Task: estimate the DFT-HSE06 result for the (10-10) face of hexagonal zirconium manganese aluminum silicide (Zr₃MnAl₃Si₂) [P-62m] (22.7 Å slab) (remark: doubtful: it includes the strain energy of another functional's geometry).
Answer: surface energy σ 1.73 J m-2

Task: estimate the r2SCAN-L result for Re substituting for Ni in B2 NiAl [Pm-3m] (1 in 16).
Answer: average DOS within approximately ±0.4 eV of the Fermi level 0.474 states/eV per atom